First-principles data

Calculations on C at an interstitial site in monoclinic HfO<sub>2</sub> (P2<sub>1</sub>/c, No. 14) (μ<sub>tot</sub>(q = +2) = 0 μB, μ<sub>tot</sub>(q = +1) = 1 μB) with DD-r2SCAN (remark: such values missed their lab check) yield a vertical optical emission energy, conduction band to defect, charge +2 before capture of 1.22 eV and a vertical photoionization energy for electron emission from charge state +1 of 4.38 eV.

With HISS, we obtain for a vanadium atom occupying a Si lattice site in β-Si<sub>3</sub>N<sub>4</sub> (P6<sub>3</sub>/m, No. 176) (μ<sub>tot</sub>(q = -1) = 2 μB, μ<sub>tot</sub>(q = -2) = 3 μB) (remark: such values missed their lab check) a vertical optical emission energy, conduction band to defect, charge -1 before capture of 0.34 eV, a vertical photoionization energy for electron emission from charge state -2 of 1.96 eV, a vertical photoluminescence energy for hole capture at charge -2 of 4.67 eV and a vertical valence-band-to-defect transition energy, initial charge -1 of 6.29 eV.